DFT results

Formula, Case, Theory, Remark, Result
m-HfO₂, "S(O)–Sc(Hf) center, O site (3 × Hf, 2.04–2.14 Å), q = +3", DFT (r2SCAN), -, "Q_O (Bader, single atom at r = 1.9 Å from the defect centre) -1.26 e; Q_O (Bader, single atom at r = 2.3 Å from the defect centre) -1.30 e; Q_O (Bader, single atom at r = 2.4 Å from the defect centre) -1.34 e; Q_O (Bader, single atom at r = 2.7 Å from the defect centre) -1.24 e; Q_O (Bader, single atom at r = 2.8 Å from the defect centre) -1.26 e; mean QTAIM charge q(O) of 2 atoms 2.9 Å from the centre of the defect -1.34 e"
"hydroxylated α-cristobalite SiO₂(101) (single silanols, 4.9 OH/nm²)", "O atom (in C10H10O3Sc; bonded to 2 O) of the adsorbed product of the step O-Sc(C5H5)2* + O3 → O-Sc(C5H5)(C5H5O3)* (earlier: ScCp3 binds at O-H and loses Cp as CpH), θ = 0.61 nm⁻²", r2SCAN on r2SCAN+rVV10 geometries, "the product may have lower forms; less sure, as electrons probably drifted into a level that the hole pulls down", atoms-in-molecules (AIM) charge on O with the core vacancy present and its charge counted -0.02 e; Bader electron gain ΔN of the adsorbate in response to core ionization (overestimates the transferred charge) 0.10